Crystal & Space group & Method & Formation energy [eV per atom] \\
\hline
copper indium oxide (CuInO$_{2}$) & P3m1, trigonal & PBE & -0.87 \\